r2SCAN predicts that NiRhGa (C2/m, No. 12) has a heat of formation of -0.42 eV/atom. r2SCAN gives MgCu5 (R32, No. 155) a G of 38 GPa and an elastic modulus (E) of 104 GPa. r2SCAN gives a SrCu2Ga(10-17) slab (R-3m, No. 166) a surface energy σ of 0.98 J/m^2. r2SCAN gives the (210) surface of NbSn (Pnma) a WF of 4.42 eV. r2SCAN predicts that Hf16C5N3 (R-3m) has a volume per atom of 16.0 Å^3/atom. HSE06 predicts that Pt15Sc16GeO56 (R-3m, No. 166) has a calculated energy band gap of 3.60 eV. RPBE predicts that the (100) surface of PdAsSe (P213) (slab: large) has a RPBE-calculated carbon adsorption energy ΔE_C* of 4.25 eV, an energy of adsorption of CH3 (GGA-RPBE) of 0.67 eV and an energy of adsorption of C minus that of CH3 using the Hammer–Hansen–Nørskov revised PBE (RPBE) functional of 3.59 eV. RPBE predicts that LaIr4Ge6 (I-42m, No. 121) (remark: +3.04 eV on another face) has an energy of adsorption of OOH (GGA-RPBE) of 2.33 eV.